When the gas-phase reaction CF2C(OH)CHC(CF3)OH → CF2CCHC(CF3)O + H2O is calculated with transition-state theory on PBE0-D3(BJ) with Lindemann falloff (remark: the same calculation in ωB97M-V missed its lab check on main-group rates), the log10 of the rate constant in s⁻¹ at 300 °C in 100 Pa of N2 is -3.6.
We ran transition-state theory on r2SCAN+rVV10 on the reaction Zn-O + NH3 → Zn-NH2 + H-O of one molecule with one Zn-O bond in glassy ZnSnO3 (at one 1.96 Å bond picked for a low product, with the attacked Zn bonded to 4 O, and the leaving O to 3 Zn and 1 Sn at angles of 98°, 109° and 148° to the bond) (remark: not checked against measurements; a learned potential made the glass; other bonds change too; the search is unsure in glasses with a metal; includes the molecule's move from another atom, where it may react more easily; the attacked bond doesn't fully break; no tunnelling or back reaction) and found that its log₁₀ of the elementary-step rate constant in s⁻¹ once the molecule has reached the bond, at 400 °C is 5.1 and its log₁₀ of the elementary-step rate constant in s⁻¹ once the molecule has reached the bond, at 900 °C is 8.3.
We ran BEEF-vdW + harmonic transition-state theory on rescaled rev-vdW-DF2 geometries and vibrations on diffusion of subsurface N toward the Co/Si-terminated CoSi(100) surface (initial state: most stable subsurface site down to 2.15 Å, final state: most stable surface site, 1.3 N atoms nm⁻²) (remark: not checked against measurements) and found that its log₁₀[k(200 °C)/s⁻¹] is 7.5, its log₁₀[k(300 °C)/s⁻¹] is 8.5 and its log₁₀[k(400 °C)/s⁻¹] is 9.2.
We ran RPBE + harmonic transition-state theory on rescaled rev-vdW-DF2 geometries and vibrations on inward O diffusion at Ru(10-11) (O_ads → O_sub for the weakest-bound of 10 adatoms per cell (15.1 atoms nm⁻²), minimum-energy sites, subsurface site taken within the first 2.15 Å, coadsorbates staying on the surface) (remark: not checked against measurements; a lower route may have been missed; the highest saddle may be that of a move along the surface) and found that its log₁₀[k(200 °C)/s⁻¹] is -12.9, its log₁₀[k(300 °C)/s⁻¹] is -8.4 and its log₁₀[k(400 °C)/s⁻¹] is -5.2.
When the reaction Nb-O + H2 → Nb-H + H-O of one molecule with one Nb-O bond in amorphous Nb2O5 (at one 2 Å bond picked as typical, with the attacked Nb bonded to 6 O, and the leaving O to 2 Nb at an angle of 163° to the bond) is calculated with transition-state theory on r2SCAN+rVV10 (remark: not checked against measurements; a learned potential made the glass; may be several orders of magnitude too high; the search is unsure in glasses with a metal; reducing the cations instead may be far more favourable; rough, as the saddle's unstable mode wasn't resolved; the attacked bond doesn't fully break; a higher saddle may lie on the way; no tunnelling or back reaction), the log₁₀ of the elementary-step rate constant in s⁻¹ once the molecule has reached the bond, at 25 °C is -9.6 and the log₁₀ of the pseudo-first-order rate constant per bond in s⁻¹, in equilibrium with gas at 1 bar and 25 °C is -24.6.
We ran r2SCAN+rVV10 + harmonic transition-state theory on rescaled rev-vdW-DF2 geometries and vibrations on outward hopping of C atoms at the stepped (211) facet of Rh (initial state: most stable subsurface site down to 2.15 Å, final state: most stable surface site, 1.4 C atoms nm⁻²) (remark: the same calculation in rev-vdW-DF2 missed its lab check; the slab may have a lower magnetic state) and found that its log₁₀[k(200 °C)/s⁻¹] is 4.5, its log₁₀[k(300 °C)/s⁻¹] is 6.0 and its log₁₀[k(400 °C)/s⁻¹] is 7.1.
When diffusion of subsurface C toward the Al-terminated Al3Ta(110) surface (initial state: most stable subsurface site down to 2.15 Å, final state: most stable surface site, 1.4 C atoms nm⁻²) is calculated with BEEF-vdW + harmonic transition-state theory on rescaled rev-vdW-DF2 geometries and vibrations (remark: not checked against measurements), the log₁₀[k(200 °C)/s⁻¹] is -5.5, the log₁₀[k(300 °C)/s⁻¹] is -2.2 and the log₁₀[k(400 °C)/s⁻¹] is 0.1.
We ran transition-state theory on r2SCAN+rVV10 on the reaction Si-O + HCl → Si-Cl + H-O of one molecule with one Si-O bond in glassy Hf2Si2O5N2 (at one 1.6 Å bond picked for a low transition state and for a low product, with the attacked Si bonded to 3 O and 1 N, and the leaving O to 1 Si and 1 Hf at an angle of 137° to the bond) (remark: not checked against measurements; a learned potential made the glass; the search is unsure in glasses with a metal; includes the molecule's move from another atom, where it may react more easily; the attacked bond doesn't fully break; a higher saddle may lie on the way; no tunnelling or back reaction) and found that its log₁₀ of the elementary-step rate constant in s⁻¹ once the molecule has reached the bond, at 400 °C is 9.5 and its log₁₀ of the elementary-step rate constant in s⁻¹ once the molecule has reached the bond, at 900 °C is 10.6.
When the reaction Si-O + CH3OH → Si-OCH3 + H-O of one molecule with one Si-O bond in organosilicate glass (SiCOH) with CH2 as a quarter of its bridges (modelled as Si32C16O48H32) (at one 1.62 Å bond picked as typical, with the attacked Si bonded to 3 O and 1 C, and the leaving O to 2 Si at an angle of 133° to the bond) is calculated with transition-state theory on r2SCAN+rVV10 (remark: not checked against measurements; the glass is a bond-switching model; may be several orders of magnitude too high; the highest of 2 saddles; no tunnelling or back reaction), the log₁₀ of the elementary-step rate constant in s⁻¹ once the molecule has reached the bond, at 25 °C is -31.5 and the log₁₀ of the pseudo-first-order rate constant per bond in s⁻¹, in equilibrium with gas at 1 bar and 25 °C is -31.5.
We ran RPBE + harmonic transition-state theory on rescaled rev-vdW-DF2 geometries and vibrations on outward diffusion of O at the Si/Ti-terminated Ti5Si3(0001) surface (2.1 O atoms/nm², from its most stable site 2.15 to 4.3 Å deep to that up to 2.15 Å deep) (remark: not checked against measurements) and found that its log₁₀[k(200 °C)/s⁻¹] is -13.4, its log₁₀[k(300 °C)/s⁻¹] is -8.8 and its log₁₀[k(400 °C)/s⁻¹] is -5.6.
We ran transition-state theory on r2SCAN+rVV10 on the reaction Si-O + CH3OH → Si-OCH3 + H-O of one molecule with one Si-O bond in organosilicate glass (SiCOH) with one methyl group to three Si (modelled as Si30C10O55H30) (at one 1.63 Å bond picked for a low transition state, with the attacked Si bonded to 4 O, and the leaving O to 2 Si at an angle of 126° to the bond) (remark: not checked against measurements; the glass is a bond-switching model; may be several orders of magnitude too high; no tunnelling or back reaction) and found that its log₁₀ of the elementary-step rate constant in s⁻¹ once the molecule has reached the bond, at 25 °C is -1.5 and its log₁₀ of the pseudo-first-order rate constant per bond in s⁻¹, in equilibrium with gas at 1 bar and 25 °C is -1.5.
When the reaction Si-C + H2 → Si-H + H-C of one molecule with one Si-C bond in amorphous SiCN:H dielectric whose H atomic fraction is 21% (represented by Si46N32C26H28) (one site picked for a low product, d(Si–C) = 1.9 Å, CN(attacked Si) = 2 N + 2 C, CN(leaving C) = 3 Si, ∠Si–C–Si = 110° and 117° to this bond) is calculated with transition-state theory on r2SCAN+rVV10 (remark: not checked against measurements; the glass is a bond-switching model; other bonds change too; this glass's gap and easiest reactions may be those of defects; no tunnelling or back reaction), the log₁₀ of the elementary-step rate constant in s⁻¹ once the molecule has reached the bond, at 400 °C is 0.9, the log₁₀ of the pseudo-first-order rate constant per bond in s⁻¹, in equilibrium with gas at 1 bar and 400 °C is -12.2, the log₁₀ of the elementary-step rate constant in s⁻¹ once the molecule has reached the bond, at 900 °C is 6.1 and the log₁₀ of the pseudo-first-order rate constant per bond in s⁻¹, in equilibrium with gas at 1 bar and 900 °C is -4.0.
We ran r2SCAN+rVV10 + harmonic transition-state theory on rescaled rev-vdW-DF2 geometries and vibrations on diffusion of O toward the bulk at the stepped Ir(211) surface (O_ads → O_sub for the weakest-bound of 4 adatoms per cell (5.5 atoms nm⁻²), minimum-energy sites, subsurface site taken within the first 2.15 Å, coadsorbates staying on the surface) (remark: not checked against measurements; the highest saddle may be that of a move along the surface; rough, as the saddle is mainly a motion of other atoms; the saddle leads to a state with a displaced host atom) and found that its log₁₀[k(200 °C)/s⁻¹] is -10.0, its log₁₀[k(300 °C)/s⁻¹] is -6.1 and its log₁₀[k(400 °C)/s⁻¹] is -3.3.
When diffusion of subsurface O toward the Si-terminated ZrSi2(021) surface (c < a < b axes, O loading 4.9 atoms/nm² (3 per cell), one atom—the most weakly bound—moving from its preferred site 2.58–5.16 Å deep to its preferred site ≤ 2.58 Å deep, rest of the layer on the surface) is calculated with RPBE + harmonic transition-state theory on rescaled rev-vdW-DF2 geometries and vibrations (remark: not checked against measurements), the log₁₀[k(200 °C)/s⁻¹] is 7.7, the log₁₀[k(300 °C)/s⁻¹] is 8.6 and the log₁₀[k(400 °C)/s⁻¹] is 9.2.
We ran r2SCAN+rVV10 + harmonic transition-state theory on rescaled rev-vdW-DF2 geometries and vibrations on Si diffusion into the Al-terminated θ-CuAl2(001) surface (1.4 Si/nm², surface → subsurface (2.15–5 Å), most stable sites) (remark: not checked against measurements; rough, as the saddle is mainly a motion of other atoms; the saddle leads to a state with a displaced host atom) and found that its log₁₀[k(200 °C)/s⁻¹] is -11.1, its log₁₀[k(300 °C)/s⁻¹] is -7.0 and its log₁₀[k(400 °C)/s⁻¹] is -4.1.
When the reaction Si-C + CH3OH → Si-OCH3 + H-C of one molecule with one Si-C bond in a-SiBCN containing 8 at.% H (Si28B24N54C8H10 cell) (one bond chosen as representative, 1.9 Å long, coordination 2 N + 2 C at the attacked Si and 2 B + 2 Si at the leaving C, angles to the bond at that C 95°, 115°, 130°) is calculated with transition-state theory on r2SCAN+rVV10 (remark: not checked against measurements; the glass is a bond-switching model; other bonds change too; this glass's gap and easiest reactions may be those of defects; may be several orders of magnitude too high; includes the molecule's move from another atom, where it may react more easily; the attacked bond doesn't fully break; no tunnelling or back reaction), the log₁₀ of the elementary-step rate constant in s⁻¹ once the molecule has reached the bond, at 25 °C is -30.4.
We ran r2SCAN+rVV10 + harmonic transition-state theory on rescaled rev-vdW-DF2 geometries and vibrations on N diffusion toward the bulk at the Al-terminated RuAl(100) surface (N_ads → N_sub for the weakest-bound of 4 adatoms per cell (5.6 atoms nm⁻²), minimum-energy sites, subsurface site taken within the first 2.15 Å, coadsorbates staying on the surface) (remark: not checked against measurements; the saddle leads to a state with another adatom moved) and found that its log₁₀[k(200 °C)/s⁻¹] is -6.9, its log₁₀[k(300 °C)/s⁻¹] is -3.4 and its log₁₀[k(400 °C)/s⁻¹] is -1.0.
When outward diffusion of H at the Si/Ti-terminated C54-TiSi2(131) surface (axes a < b < c, 1.4 H atoms/nm², from its most stable site 2.15 to 4.3 Å deep to that up to 2.15 Å deep, no tunneling) is calculated with r2SCAN+rVV10 + harmonic transition-state theory on rescaled rev-vdW-DF2 geometries and vibrations (remark: not checked against measurements), the log₁₀[k(200 °C)/s⁻¹] is 9.7, the log₁₀[k(300 °C)/s⁻¹] is 10.3 and the log₁₀[k(400 °C)/s⁻¹] is 10.8.
We ran transition-state theory on r2SCAN+rVV10 on the reaction Si-O + NH3 → Si-NH2 + H-O of one molecule with one Si-O bond in amorphous La2Si2O7 (at one 1.71 Å bond picked as typical, with the attacked Si bonded to 4 O, and the leaving O to 2 Si and 1 La at angles of 88° and 127° to the bond) (remark: not checked against measurements; a learned potential made the glass; other bonds change too; the search is unsure in glasses with a metal; the highest of 2 saddles; includes the molecule's move from another atom, where it may react more easily; rough, as the saddle's unstable mode wasn't resolved; a higher saddle may lie on the way; no tunnelling or back reaction) and found that its log₁₀ of the elementary-step rate constant in s⁻¹ once the molecule has reached the bond, at 400 °C is 2.6 and its log₁₀ of the elementary-step rate constant in s⁻¹ once the molecule has reached the bond, at 900 °C is 7.3.
When near-surface F diffusion into the Si-terminated (112) slab of tetragonal MoSi2 (weakest-bound of 8 F adatoms per supercell (9.7 atoms/nm²), from its preferred subsurface site in the top 2.15 Å to its preferred site 2.15 to 4.3 Å below the surface, others still adsorbed) is calculated with RPBE + harmonic transition-state theory on rescaled rev-vdW-DF2 geometries and vibrations (remark: not checked against measurements; a whole plane shifted sideways, so it may depend on the slab's size; a lower route may have been missed), the log₁₀[k(200 °C)/s⁻¹] is -0.1, the log₁₀[k(300 °C)/s⁻¹] is 2.1 and the log₁₀[k(400 °C)/s⁻¹] is 3.7.
When outward diffusion of N at the Al/Ni-terminated NiAl(110) surface (the most weakly bound atom of an adsorbed layer of 10.0 N atoms/nm² (7 per cell), with the others left on the surface, from its most stable site 2.15 to 4.3 Å deep to that up to 2.15 Å deep) is calculated with BEEF-vdW + harmonic transition-state theory on rescaled rev-vdW-DF2 geometries and vibrations (remark: not checked against measurements; the layer reconstructs the surface, and other reconstructions may be lower), the log₁₀[k(200 °C)/s⁻¹] is 12.1, the log₁₀[k(300 °C)/s⁻¹] is 12.3 and the log₁₀[k(400 °C)/s⁻¹] is 12.4.
When outward diffusion of N at the Si-terminated IrSi(011) surface (axes b < a < c, the most weakly bound atom of an adsorbed layer of 5.1 N atoms/nm² (4 per cell), with the others left on the surface, from its most stable site 2.15 to 4.3 Å deep to that up to 2.15 Å deep) is calculated with BEEF-vdW + harmonic transition-state theory on rescaled rev-vdW-DF2 geometries and vibrations (remark: not checked against measurements; the layer reconstructs the surface, and other reconstructions may be lower; a whole plane shifted sideways, so it may depend on the slab's size), the log₁₀[k(200 °C)/s⁻¹] is -6.2, the log₁₀[k(300 °C)/s⁻¹] is -2.8 and the log₁₀[k(400 °C)/s⁻¹] is -0.4.
When inward diffusion of Cl at the Si-terminated TaSi2(10-12) surface (1.0 Cl atoms/nm², from its most stable site on the surface to that up to 2.15 Å deep) is calculated with rev-vdW-DF2 + harmonic transition-state theory (remark: not checked against measurements; a host atom moved far off its site; the saddle leads to a state with a displaced host atom), the log₁₀[k(200 °C)/s⁻¹] is -60.0, the log₁₀[k(300 °C)/s⁻¹] is -47.3 and the log₁₀[k(400 °C)/s⁻¹] is -38.5.
When the inward O diffusion step at the CoSi2(110) surface terminated by Co and Si (O_ads → O_sub for the weakest-bound of 4 adatoms per cell (4.9 atoms nm⁻²), minimum-energy sites, subsurface site taken within the first 2.15 Å, coadsorbates staying on the surface) is calculated with r2SCAN+rVV10 + harmonic transition-state theory on rescaled rev-vdW-DF2 geometries and vibrations (remark: not checked against measurements), the log₁₀[k(200 °C)/s⁻¹] is -19.2, the log₁₀[k(300 °C)/s⁻¹] is -13.6 and the log₁₀[k(400 °C)/s⁻¹] is -9.7.